Compound; Symmetry; Case; Method; Remark; Substitution energy [eV]
GeCu2O4; Fddd, No. 70; In-for-Ge substitution, 1 out of 4; DFT (PBEsol); doubtful; 1.12